Calculations on a free-standing (111) film of 5 cation layers cut from non-polar orthorhombic (Pbcn) HfO2 (indexed on a 4.9 × 5.7 × 5.2 Å cell, with 2 × (O replaced by NH) on each face per 48 Å² cell) with LDA on r2SCAN+rVV10 geometries (remark: not checked against measurements) yield an energy of the crystal that it was cut from relative to the bulk monoclinic (P21/c) phase of 184.9 meV per cation.
With r2SCAN+rVV10, we obtain for a (111) slab in vacuum with 2 cation layers cleaved from bulk cubic ZrO2 (space group P-43m) (nothing adsorbed on either face) (remark: not checked against measurements) an energy of the crystal that it was cut from relative to the bulk monoclinic (P21/c) phase of 88.4 meV per cation.